Computed values

| compound | system | method | remark | result |
|---|---|---|---|---|
| bare a-InGaZnO4 surface | N atom (in C2H6N; bonded to 2 C, and to Ga of the surface) of reacted Ti(NMe2)4 (split into C6H18N3Ti (on O and Zn) and C2H6N (on Ga)), surface coverage 0.86 nm⁻² | PBEsol ΔSCF on r2SCAN+rVV10 geometries | not checked against measurements; one small patch, and a learned potential made the glass; other products may be lower | N 1s binding energy shift relative to N bonded to 2 C and Ti in gas-phase TDMAT 0.78 eV |
| amorphous InZnO_x (In/Zn = 1/3) | Zn atom (neighbours O at 2.06, 2.06, 2.07, 2.11 and 2.12 Å; H at 2.13 Å; nearest metal Zn at 2.77 Å; 2.13 Å from the defect) at interstitial H (charge 0; as H on metal; nearest metals Zn at 1.7 Å, Zn at 2.1 Å, Zn at 2.8 Å, Zn at 3.0 Å and Zn at 3.1 Å) | HSE06 on r2SCAN geometries | a learned potential made the glass; the structure isn't a minimum in HSE06; the isotropic part lacks core polarization; this form is never the stable one in HSE06 | zinc-67 isotropic hyperfine constant -20.4 MHz; zinc-67 principal hyperfine parameter A of smallest magnitude -17.2 MHz; intermediate-magnitude principal value of the ⁶⁷Zn hyperfine tensor -21.0 MHz; largest-magnitude principal value of the ⁶⁷Zn hyperfine tensor -22.9 MHz |
| production of NH2⁻ plus Rh(OAc)2 by dissociative attachment of a free electron to vapor-phase Rh(NH2)(OAc)2 | - | PBE0-D3(BJ)//ωB97X-D3(BJ) | not checked against measurements | thermochemical threshold at 0 K 1.27 eV |
| gaseous CH2OMe⁺ | singlet, cation of: methoxymethyl radical | ωB97X-D3(BJ) | - | stockholder (Hirshfeld) charge on the CH2 group 0.59 e; O Hirshfeld charge 0.03 e; stockholder (Hirshfeld) charge on the CH3 group 0.38 e |
| dissociation of adsorbed N$_2$H$_4$ into 2 adsorbed NH$_2$ on Ru(0001) at an O precoverage of 11.8 nm⁻² | 1.02 nm² cell | harmonic transition-state theory on optB88-vdW//rev-vdW-DF2 | the same calculation in rev-vdW-DF2 missed its lab check on clean surfaces' barriers; the layer rearranges into a higher form than its reference, and a lower one may exist; any barrier to entering the layer is left out | log10 γ (reaction probability per gas-phase collision with the surface, no blocking by the layer, 300 °C) -0.1 |
| interstitial O in amorphous In-Ga oxide (In:Ga = 1:1) | charge -1, with O bonded to Ga at 1.88 Å, Ga at 2.01 Å, In at 2.25 Å | r2SCAN meta-GGA | a learned potential made the glass | Bader charge q_Bader of that O -1.10 e |
| pair of neutral Zn and Ga atoms in vacuum | lowest electronic state found, unrestricted calculation | scalar-relativistic r2SCAN | - | net unpaired electron count at an internuclear distance of 1.2 Å 3; net unpaired electron count at an internuclear distance of 1.3 Å 3; net unpaired electron count at an internuclear distance of 1.4 Å 3; net unpaired electron count at an internuclear distance of 1.5 Å 1; net unpaired electron count at an internuclear distance of 1.6 Å 1; net unpaired electron count at an internuclear distance of 1.8 Å 1 |
| amorphous 3:1:1 indium-gallium-zinc oxide | O atom (of a hydroxyl; neighbours In at 2.12 Å (which has 7 O), In at 2.18 Å (6 O); H at 0.992 Å; 0.99 Å from the defect) at interstitial H (charge +1; as a hydroxyl; nearest metals In at 2.4 Å, In at 2.8 Å, Zn at 2.8 Å, In at 2.8 Å and In at 2.9 Å), broadened by 1 eV, energy scale aligned to the experimental peak of ZnO | r2SCAN with a full core hole | not checked against measurements; a learned potential made the glass | σ_peak (O K-edge absorption, 1st of 4 peaks) 0.73 Mb; σ_peak (O K-edge, 2nd of 4 peaks) 0.77 Mb; photoabsorption cross-section σ at the 3rd of 4 O K-edge peaks 1.03 Mb; cross section at the 4th of 4 maxima in the O K-edge XANES 0.91 Mb |